{"compound": "tin oxide SnO2", "space_group": "P3121, no. 152", "system": "+1% equibiaxial strain in (10-10), other strain components zero", "method": "LDA", "average electron effective mass [m_0]": 0.24, "expt.": "unstrained SnO2 (P42/mnm): electron mass 0.3 m_e (density-of-states)"}
{"compound": "alpha-LiFeO2-type LiInO2", "system": "ε_biax = +2.4% in the (001) plane", "method": "RPBE", "average electron effective mass [m_0]": 0.29}
{"compound": "berlinite AlPO4", "space_group": "P3221", "system": "at 10 GPa", "method": "PBE", "average electron effective mass [m_0]": 0.48}
{"compound": "CuC5N3H4S", "space_group": "P21, no. 4", "system": "ε_biax = +1% in the (001) plane", "method": "optB88-vdW", "average electron effective mass [m_0]": 5.19}
{"compound": "Ga3AlP3As", "space_group": "Cm, no. 8", "system": "uniaxial [010] strain of +3%", "method": "PBEsol", "average electron effective mass [m_0]": 0.41}
{"compound": "CdSn3O4", "space_group": "P4mm", "method": "LDA", "average electron effective mass [m_0]": 1.03}
{"compound": "CdSn2GeO4", "space_group": "Cm, no. 8", "system": "under 3 GPa pressure", "method": "rev-vdW-DF2", "average electron effective mass [m_0]": 0.88}
{"compound": "yttrium tantalum oxide YTaO4", "space_group": "P21, no. 4", "system": "under +3.38% shear between [001] and [010]", "method": "PBEsol", "average electron effective mass [m_0]": 1.40}